Computed values

crystal & space group & system & method & result \\
\hline
Fe3NiB2(110) slab & Fmm2 & 7.2 Å thick & DFT (PBE) & work function 4.43 eV \\
GaP & I-4m2 & Sn_Ga defect, +2.4% biaxial strain in the (001) plane, 1/16 doping & DFT (PBEsol) & substitution energy 1.66 eV \\
SnGe & P6_3mc & - & GFN1-xTB (tight binding) & volume 28.3 Å³/atom \\
CrFeCoZn(110) slab & F-43m & 4.1 Å thick & DFT (PBEsol) & work function 4.63 eV \\